zinc-blende HfC (F-43m), +2.4% uniaxial strain along [111]; MS2; strain-induced change in total energy: 4.762 meV atom⁻¹; axial stress under uniaxial loading (tensile positive): 4.320 GPa
MoP (P6_3/mmc), initially NiAs-type; PBEsol; near-Fermi-level density of states (DOS, window half-width ≈ 0.2 eV): 0.431 states/eV per atom; Fermi velocity averaged over the Fermi surface: 5.883 10⁵ m/s; total energy with respect to the WC structure type: 53.66 meV atom⁻¹
Mg3CdO4 (Pm-3m); MACE-MPA-0 (machine-learned potential); V/N: 11 Å³/atom
ZrMo3Te8 (Pm); rVV10; formation energy: -0.3 eV atom⁻¹
FeSn2 (Fmmm), uniaxially strained by +1% along [001]; PBEsol; unit-cell edge length a: 5.240 Å; unit cell dimension b: 9.082 Å; lattice constant c: 9.205 Å; density: 8.894 g/cm^3; average nearest-neighbor distance ⟨dNN⟩: 2.709 Å; shortest Fe–X distance (X in the first shell): 2.620 Å
beta-Ge2Mo; PBEsol; near-Fermi-level density of states (DOS, window half-width ≈ 0.2 eV): 0.254 states/eV per atom; Fermi velocity averaged over the Fermi surface: 4.031 10⁵ m/s
CuInPt (F-43m); PBEsol; calculated bandgap: 0.0 eV
AlGaN3Y (Imm2); PBE; V/N: 11 Å³/atom
In2NaSr (Fm-3m), uniaxially strained by -2.4% along [110]; PBE; lowest optical-branch frequency at the BZ center (negative for an imaginary mode): 53.86 cm^-1
Al3As2Sb (Cm), (001) in-plane biaxial strain of +3%, no out-of-plane cell relaxation; PBEsol; electron effective mass: 0.08 mₑ
As2CrMn (Pnnm); PBEsol; formation energy: -0.2 eV atom⁻¹
O2W (P2_1/c); r²SCAN; near-Fermi-level density of states (DOS, window half-width ≈ 0.4 eV): 0.158 states/eV per atom
Al4HgMn2Ni (Pmmm), constrained to the Mn2NiZnAl4 lattice; PBEsol; near-Fermi-level density of states (DOS, window half-width ≈ 0.2 eV): 0.533 states/eV per atom; spin polarization near the Fermi level: -29.64 %; highest spin magnetic moment among all atomic sites: 2.188 μB
GaInN3Sc (P3m1), biaxial ε∥ = -1.6%, (10-10) plane; WC (remark: doubtful); directionally averaged hole effective mass (harmonic mean): 0.665 mₑ
Au6Cs4S5 (P31m); HSE06@PBE; calculated bandgap: 3.1 eV
MnCoGa2 (P4/mmm); PBE; near-Fermi-level density of states (DOS, window half-width ≈ 0.2 eV): 0.437 states/eV per atom; Fermi velocity averaged over the Fermi surface: 4.340 10⁵ m/s; spin polarization near the Fermi level: -15.95 %; highest spin magnetic moment among all atomic sites: 2.385 μB
Ti2HgN2 (P4mm); MACE-MPA-0 (machine-learned potential) (remark: without LO-TO splitting); highest phonon wavenumber at q = 0 (without LO–TO splitting): 520 cm^-1
NbRu2Ti (Fm-3m); r²SCAN (remark: doubtful); near-Fermi-level density of states (DOS, window half-width ≈ 0.2 eV): 0.751 states/eV per atom
Ag2BaTe4Zr (Cmm2); PBE; formation energy: -0.7 eV atom⁻¹
AsNaZn (P4/nmm); PBE (remark: without LO-TO splitting); highest phonon wavenumber at q = 0 (without LO–TO splitting): 217 cm^-1
ordered Sn0.5Ge0.5 (P6_3mc); LDA; V/N: 28 Å³/atom
SnCdS2 (P-6m2); vdW-DF2; V/N: 34 Å³/atom
Pd3P2S8 (P-3m1); PBE+D3(BJ); electron effective mass: 1.08 mₑ
Ba3O2S (I4/mmm); PBEsol; electron effective mass: 0.42 mₑ
ordered Cd0.5Zn0.5S (R3m); PBE; bulk modulus B: 59 GPa
LiS4Zr2 (C2/m); PBE; near-Fermi-level density of states (DOS, window half-width ≈ 0.2 eV): 0.337 states/eV per atom
ClGe4H4N, 2D sheet; revPBE (remark: doubtful: it includes the strain energy of another functional's geometry); formation energy: 0.2 eV atom⁻¹
Hf2O8SiZr (Pm); PBEsol; electron effective mass: 0.68 mₑ
Ta3B2Si (P-3m1), +2.4% uniaxial strain along [0001]; PBEsol; near-Fermi-level density of states (DOS, window half-width ≈ 0.2 eV): 0.420 states/eV per atom
LiZrZn2 (Fm-3m), at 2 GPa; r²SCAN; unit-cell edge length a: 6.344 Å; density: 5.957 g/cm^3; average nearest-neighbor distance ⟨dNN⟩: 2.747 Å; avg. NN distance at the Zn site (8 neighbors): 2.747 Å
NiRuSi2V2 (R3m); PET-OMat-S (machine-learned potential); formation energy: -0.1 eV atom⁻¹
Ge2Se3Sn (Cm); SevenNet-0 (machine-learned potential); V/N: 26 Å³/atom